Calculated properties

## hydroxylated α-Al2O3(0001) surface with 15.3 bridging OH groups per nm², Ta atom (bonded to 5 F, and to O of the surface) of intact adsorbed TaF5, coverage 0.73 per nm²
r2SCAN ΔSCF on r2SCAN+rVV10 geometries results
remark: not checked against measurements; a bond of the surface opens; less sure for a transition metal in a compound
initial-state part of the Ta 4f7/2 shift (relative to Ta bonded to 5 F in gaseous TaF5): -1.57 eV